Crystal & System & Functional & Remark & Result \\
\hline
otherwise H-saturated Si(110) surface & band of the symmetric stretch of H bonded to B and Ge (one mode per cell) at the reacting site after the step B2H6(g) → BH3* + BH3(g) (at two bonded surface atoms (bare Ge and bare Ge)), simulation cell of 1.3 nm² & GGA-PBEsol & not checked against measurements; the product may have lower forms; rough, from few k-points & integrated IR absorption intensity per cell, summed over both in-plane polarisations 310 km/mol \\
clean Al(111) & band of the Ru-C stretch of CH2 bonded to C and Ru (mixed with the skeletal bend at C bonded to three C and Ru; the lower in wavenumber of 2 such; one mode per cell) at the reacting site after the step Ru(dmbd)(CO)3 → Ru(dmbd)(CO)2* + CO* (dmbd = 2,3-dimethylbutadiene), simulation cell of 1.1 nm² & rev-vdW-DF2 & not checked against measurements; the product may have lower forms & infrared intensity per cell for polarization perpendicular to the surface 0.0 km/mol \\
β-Si3N4(0001) with NH2 and NH coverages of 6.0 and 6.0 nm⁻² & band of the symmetric C-H stretch of CH3 bonded to C (one mode per cell) at the reacting site after the step N-H* + Si(nPr)(OMe)3 → N-Si(nPr)(OMe)2* + MeOH, simulation cell of 1.5 nm² & rev-vdW-DF2 & not checked against measurements; the product may have lower forms & infrared intensity per cell for polarization perpendicular to the surface 2.0 km/mol \\
amorphous SiO2 slab bearing 4.1 OH per square nanometer of surface & band of the symmetric C-H stretch of CH3 bonded to O (the higher in wavenumber of 2 such; one mode per cell) at the reacting site after the step O-H* + O-Hf(OMe)3* → (O)2Hf(OMe)2* + MeOH (earlier: Hf(OMe)4 monomer binds at O-H and loses OMe as MeOH), simulation cell of 1.5 nm² & GGA-PBEsol & not checked against measurements; one small patch, and a learned potential made the glass; the product may have lower forms; rough, from few k-points & integrated IR absorption intensity per cell, summed over both in-plane polarisations 33 km/mol \\
clean α-Al2O3(0001) surface & band of the antisymmetric C-H stretch of CH3 bonded to Si (mixed with the antisymmetric C-H stretch of CH3 bonded to N; 4 modes per cell) at the reacting site after the step SiMe2(NMe2)2 → SiMe2(NMe2)* + NMe2*, simulation cell of 1.4 nm² & GGA-PBEsol & not checked against measurements; other bonds also changed, which the equation doesn't show; the product may have lower forms; rough, from few k-points & integrated IR absorption intensity per cell, summed over both in-plane polarisations 110 km/mol \\
clean Ru(0001) & band of the C-C stretch of CH bonded to two C and Ru (mixed with the bend of CH bonded to two C and Ru; the 5th highest in wavenumber of 5 such; one mode per cell) at the reacting site after the step RuCp2 → Ru(C5H5)* + C5H5*, simulation cell of 1.0 nm² & GGA-PBEsol & not checked against measurements; the product may have lower forms & infrared intensity per cell for polarization perpendicular to the surface 0.0 km/mol \\
bare Pt(111) & band of the antisymmetric Pt-O stretch of O bonded to three Pt (2 modes per cell) at the reacting site after the step MoO2Cl2 → MoOCl2* + O*, 1.1 nm² cell & rev-vdW-DF2 & not checked against measurements; the product may have lower forms & infrared intensity per cell for polarization perpendicular to the surface 0.0 km/mol \\
hydroxylated monoclinic HfO2(-111) with terminal and bridging OH densities of 2.3 and 2.3 nm⁻² respectively & band of the symmetric Mo-F stretch of F bonded to Mo (one mode per cell) at the reacting site after the step O-MoF5* + H2O → O-MoF4(OH)* + HF (earlier: MoF6 binds at O-H and loses F as HF), simulation cell of 1.3 nm² & rev-vdW-DF2 & not checked against measurements; other bonds also changed, which the equation doesn't show; the product may have lower forms & infrared intensity per cell for polarization perpendicular to the surface 75 km/mol \\
(OH + H)/AlN(10-10) at full coverage (one OH atop each surface Al, one H atop each surface N) & band of the antisymmetric C-H stretch of CH3 bonded to N (the lower in wavenumber of 2 such; 5 modes per cell) at the reacting site after the step O-H* + Hf(NMe2)4 → O-Hf(NMe2)3* + HNMe2, simulation cell of 0.9 nm² & GGA-PBEsol & not checked against measurements; the product may have lower forms & infrared intensity per cell for polarization perpendicular to the surface 76 km/mol \\
pristine hexagonal La2O3(0001) & band of the Si-O stretch of O bonded to three La and Si (mixed with the rock of CH3 bonded to Si; skeletal bend at La bonded to six O; the lower in wavenumber of 2 such; one mode per cell) at the reacting site after the step SiMe3(NMe2) → SiMe3* + NMe2*, simulation cell of 1.2 nm² & rev-vdW-DF2 & not checked against measurements; the product may have lower forms & infrared intensity per cell for polarization perpendicular to the surface 12 km/mol \\
bare Rh(111) & band of the symmetric Rh-O stretch of O bonded to three Rh (one mode per cell) at the reacting site after the step OMe* → O* + CH3* (earlier: OMe is adsorbed alone), 1.0 nm² cell & GGA-PBEsol & not checked against measurements; the product may have lower forms & infrared intensity per cell for polarization perpendicular to the surface 4.2 km/mol \\
Si0.5Ge0.5(100), with OH on each dimer's Si and H on its Ge, on alternate sides of the row & band of the bend of OH bonded to Si (mixed with the Si-O stretch of OH bonded to Si; motion of the slab's own bonds; one mode per cell) at the reacting site before the step O-H* + Hf(NMe2)4 → O-Hf(NMe2)3* + HNMe2, 1.2 nm² cell & r2SCAN+rVV10 & not checked against measurements; one random arrangement of the alloy & infrared intensity per cell for polarization perpendicular to the surface 4.9 km/mol \\